| Formula | Symmetry | System | Method | Surface energy [J/m2] |
|---|---|---|---|---|
| BiReO4 | Cmcm | (021) surface | r2SCAN | 1.03 |
| HoPt4B | P6/mmm | (10-10) slab | r2SCAN | 1.56 |